PbTi2O5 [C2] by r2SCAN meta-GGA → V/N 12.3 Å3/atom